{"formula": "rhombohedral YIn₂AlO₆", "sg": "R3, no. 146", "case": "+1.6% [0001] uniaxial strain, lateral dimensions fixed", "xc": "DFT (PBE)", "electron band mass [m_0]": 0.29}
{"formula": "hexagonal WMoSe₂Te₂", "sg": "P6̄m2, no. 187", "xc": "PBE+rVV10L", "electron band mass [m_0]": 0.47}
{"formula": "orthorhombic Zn₅SeTe₄", "sg": "Imm2, no. 44", "xc": "DFT-LDA", "electron band mass [m_0]": 0.09}
{"formula": "rhombohedral InGaO₃", "sg": "R3c, no. 161", "xc": "PW91", "electron band mass [m_0]": 0.19}
{"formula": "GeSi2N4", "sg": "Pm", "case": "-2% biaxial strain in the (001) plane", "xc": "vdW-DF-cx", "electron band mass [m_0]": 0.48}
{"formula": "tetragonal ScAgTi₂O₆", "sg": "I4̄2m, no. 121", "xc": "optB88-vdW", "remark": "doubtful", "electron band mass [m_0]": 1.47}
{"formula": "tetragonal K₂TaSbO₆", "sg": "P4/mmm, no. 123", "xc": "r2SCAN meta-GGA", "electron band mass [m_0]": 0.25}
{"formula": "rhombohedral CdZn₄Se₅", "sg": "R3m, no. 160", "xc": "LAK", "electron band mass [m_0]": 0.15}
{"formula": "tetragonal YTaO₄", "sg": "P4̄m2, no. 115", "xc": "DFT (PBE)", "remark": "doubtful", "electron band mass [m_0]": 0.66}
{"formula": "Sr2PbHfO6", "sg": "Fm-3m", "xc": "MS2", "electron band mass [m_0]": 0.31}
{"formula": "NaLiSc2Hf4O12", "sg": "Pm", "xc": "r2SCAN meta-GGA", "electron band mass [m_0]": 1.73}
{"formula": "KLaTi2O6", "sg": "P4/mmm", "case": "-2.4% biaxial strain in the (001) plane", "xc": "AM05", "remark": "doubtful", "electron band mass [m_0]": 0.58}
{"formula": "tetragonal CsInCl₄", "sg": "P4₂/nmc, no. 137", "case": "under biaxial strain of -1.5% in the (001) plane", "xc": "DFT (PBEsol)", "electron band mass [m_0]": 0.58}
{"formula": "rhombohedral ScInO₃", "sg": "R3c, no. 161", "xc": "r2SCAN+D3(BJ)-ATM", "electron band mass [m_0]": 0.41}
{"formula": "tetragonal Mg₆CdZnO₈", "sg": "P4/mmm, no. 123", "case": "+2% [001] uniaxial strain, lateral dimensions fixed", "xc": "DFT (PBE)", "electron band mass [m_0]": 0.26}
{"formula": "hexagonal WO₂", "sg": "P6₃/mmc, no. 194", "xc": "PBE+D3(BJ)", "electron band mass [m_0]": 0.57}
{"formula": "rhombohedral Zn₈Se₇Te", "sg": "R3m, no. 160", "case": "uniaxial [0001] strain of -0.75%", "xc": "DFT (PBEsol)", "electron band mass [m_0]": 0.09}
{"formula": "rhombohedral Zr₃Sn₃N₈", "sg": "R3, no. 146", "xc": "DFT (PBE)", "electron band mass [m_0]": 0.29}
{"formula": "orthorhombic Ge₃SO₆", "sg": "Cmcm, no. 63", "case": "pressure: 2 GPa", "xc": "DFT-LDA", "electron band mass [m_0]": 0.59}
{"formula": "tetragonal BaTe₂", "sg": "I4/mcm, no. 140", "case": "(001) biaxial strain, ε∥ = +2%, ε⊥ = 0", "xc": "DFT (PBEsol)", "electron band mass [m_0]": 0.34}
{"formula": "orthorhombic HfTiO₄", "sg": "Pmmm, no. 47", "case": "+1.5% [010] uniaxial strain, lateral dimensions fixed", "xc": "rSCAN", "remark": "doubtful", "electron band mass [m_0]": 1.06}
{"formula": "tetragonal NaCuO", "sg": "I4/mmm, no. 139", "case": "under biaxial strain of -3% in the (100) plane", "xc": "DFT (PBE)", "electron band mass [m_0]": 0.62}
{"formula": "orthorhombic HfSnS₄", "sg": "I2₁2₁2₁, no. 24", "xc": "DFT (PBE)", "electron band mass [m_0]": 0.26}
{"formula": "Zr2PtNiGe2", "sg": "P-4m2", "xc": "r2SCAN meta-GGA", "electron band mass [m_0]": 0.75}
{"formula": "hexagonal GeZn₂O₃", "sg": "P6₃mc, no. 186", "xc": "DFT (PBEsol)", "electron band mass [m_0]": 0.27}
{"formula": "cubic K₂TeCl₆", "case": "pressure: 4 GPa", "xc": "DFT-LDA", "electron band mass [m_0]": 0.39}
{"formula": "Zr3GeO8", "sg": "P-43m", "xc": "LAK", "electron band mass [m_0]": 2.46}
{"formula": "α-quartz GeO₂", "sg": "P3₂21, no. 154", "xc": "WC", "electron band mass [m_0]": 0.40}
{"formula": "tetragonal Pb₂HfTiO₆", "sg": "P4/mmm, no. 123", "xc": "DFT (PBE)", "remark": "doubtful", "electron band mass [m_0]": 0.73}
{"formula": "cubic Cd₂Ta₂O₇", "sg": "Fd3̄m, no. 227", "case": "under biaxial strain of +4.5% in the (110) plane", "xc": "DFT (PBEsol)", "electron band mass [m_0]": 0.29}
{"formula": "tetragonal Sr₂HfSnO₆", "sg": "P4/mmm, no. 123", "case": "pressure: 5 GPa", "xc": "revPBE", "electron band mass [m_0]": 0.33}
{"formula": "trigonal In₂Ga₂SSe₃", "sg": "P3m1, no. 156", "xc": "PBE+D3(BJ)", "electron band mass [m_0]": 0.10}